CaC2O4N4H6 (P21/c, #14) by r2SCAN+rVV10 → electron mass (along [101]) 0.96 m_e, electron mass (at 9° from [10−1]) 1.1 m_e, electron mass (along b) 1.9 m_e
Ag5CoF8 (I-4) by r2SCAN+U → electron mass (in the ab plane) 9.5 m_e
Fr2PdC2 (P-3m1, #164) by r2SCAN meta-GGA → electron mass (in the ab plane) 0.85 m_e, electron mass (along c) 0.26 m_e
Tl2ScNpSe4 (P2/m, #10) by r2SCAN+rVV10 → electron mass (along b) 0.69 m_e, electron mass (along a) 0.71 m_e, electron mass (normal to the ab plane) 6.8 m_e